[DFT-r2SCAN] hexagonal ruthenium (Ru) (space group P63/mmc), under a constant hydrostatic pressure of 8 GPa, in tension along [0001], other stresses relaxed, stress and strain counted from the hydrostatic state: strain enthalpy at 1% tensile strain = 2.5 meV atom⁻¹, strain enthalpy at 2.5% tensile strain = 15.6 meV atom⁻¹, strain enthalpy at 5% tensile strain = 59.5 meV atom⁻¹, strain enthalpy at 7.5% tensile strain = 127.5 meV atom⁻¹
[DFT-r2SCAN] hexagonal tantalum nitride (TaN) (space group P-6m2), WC-type structure, under a constant hydrostatic pressure of 8 GPa, in shear on (0001) along [1-100], other stresses relaxed, stress and strain counted from the hydrostatic state: strain enthalpy at 1.4% shear strain = 1.7 meV atom⁻¹, strain enthalpy at 3.5% shear strain = 10.8 meV atom⁻¹, strain enthalpy at 7% shear strain = 42.8 meV atom⁻¹, strain enthalpy at 10.5% shear strain = 93.7 meV atom⁻¹, strain enthalpy at 14% shear strain = 158.8 meV atom⁻¹, strain enthalpy at 16.4% shear strain = 206.6 meV atom⁻¹
[DFT-r2SCAN] cubic indium phosphide (InP) (space group F-43m), under a constant hydrostatic pressure of 4 GPa, in tension along [100], other stresses relaxed, stress and strain counted from the hydrostatic state: strain enthalpy at 15% tensile strain = 117.6 meV atom⁻¹, strain enthalpy at 17.5% tensile strain = 162.1 meV atom⁻¹, strain enthalpy at 20% tensile strain = 213.6 meV atom⁻¹, strain enthalpy at 22.5% tensile strain = 271.8 meV atom⁻¹, strain enthalpy at 25% tensile strain = 335.8 meV atom⁻¹
[DFT-r2SCAN] cubic rhodium metal (Rh) (space group Fm-3m), under a constant hydrostatic pressure of 8 GPa, in tension along [100], other stresses relaxed, stress and strain counted from the hydrostatic state (remark: run without spin, though a magnetic state lies lower at the highest stress; past the first instability in r2SCAN): strain enthalpy at 27.5% tensile strain = 631.2 meV atom⁻¹, strain enthalpy at 30% tensile strain = 708.9 meV atom⁻¹, strain enthalpy at 32.5% tensile strain = 786.5 meV atom⁻¹, strain enthalpy at 35% tensile strain = 863.7 meV atom⁻¹, strain enthalpy at 37.5% tensile strain = 939.8 meV atom⁻¹, strain enthalpy at 40% tensile strain = 1014.3 meV atom⁻¹